First-principles data

Calculations on chalcopyrite MgSiP2 with revPBE yield a ΔEf of -0.44 eV per atom.